DFT results

1. wurtzite ZnO in P63mc, Au on Zn's site, net spin 1 μB at charge 0 and 0 μB at charge -1: HISS (remark: from an extrapolated curve; such barriers missed their lab check, and real ones can be far lower) classical barrier for hole capture at charge state -1 (configuration-coordinate diagram) 0.50 eV
2. monoclinic ZrO2 in P2_1/c, As at the O position, O site with Zr coordination number 3 and average bond distance 2.09 Å, supercell moment 0 μB for charge +5, 1 μB for charge +4, metastable atomic arrangement for charge +4: HSE06 hybrid DFT (remark: it has rearranged away from the named sites; one charge is never the lowest (negative U); from an extrapolated curve; such barriers missed their lab check, and real ones can be far lower) classical activation energy for electron capture at charge +5, from the CC diagram 0.67 eV
3. 4H-SiC in P6_3mc, vacancy-Si pair (v_C–Si_C), both defects at cubic (k) sites of the C sublattice, net magnetic moment 1 μB when the charge is -1 and 0 μB when it is -2: r2SCAN meta-GGA (remark: the same atoms are lower as another defect; it has rearranged away from the named sites; the carrier changes its orbital on the way; one vibration describes it poorly; such barriers missed their lab check, and real ones can be far lower) classical activation energy for electron capture at charge -1, from the CC diagram 0.38 eV, electron capture barrier from Marcus theory (initial charge state -1) 0.07 eV, Marcus-theory energy barrier to hole capture, initial charge -2 1.44 eV
4. monoclinic Ga2O3, vacancy-Hf pair (v_Ga–Hf_Ga), on Ga bonded to 4 O at 1.84 Å on average and Ga bonded to 4 O at 1.84 Å on average, magnetization 1 μB per cell at charge -1 and 0 μB per cell at charge -2, not the lowest-energy form at charge -2: r2SCAN meta-GGA (remark: it has rearranged away from the named sites; one charge is never the lowest (negative U); the carrier moves to other atoms on the way, and a lower barrier may exist; the host also self-traps holes; such barriers missed their lab check, and real ones can be far lower) classical barrier for hole capture at charge state -2 (configuration-coordinate diagram) 0.27 eV, Marcus-theory energy barrier to hole capture, initial charge -2 0.04 eV
5. zinc-blende GaAs in F-43m, vacancy-Se pair (v_As–Se_As), total spin moment of 1 μB in the -1 charge state and 0 μB in the -2 charge state, with a metastable structure in the -1 charge state: DD-r²SCAN (remark: one charge is never the lowest (negative U); the same atoms are lower as another defect; it has rearranged away from the named sites; such barriers missed their lab check, and real ones can be far lower) classical activation energy for electron capture at charge -1, from the CC diagram 0.33 eV, electron capture barrier from Marcus theory (initial charge state -1) 0.79 eV, Marcus-theory energy barrier to hole capture, initial charge -2 0.48 eV
6. monoclinic HfO2, Si-Si pair (Si_Hf–Si_Hf), net spin moment: 1 μB for charge +1, 0 μB for charge 0: r2SCAN meta-GGA (remark: the host also self-traps holes; from an extrapolated curve; such barriers missed their lab check, and real ones can be far lower) classical barrier for hole capture at charge state 0 (configuration-coordinate diagram) 0.15 eV, Marcus-theory energy barrier to hole capture, initial charge 0 0.18 eV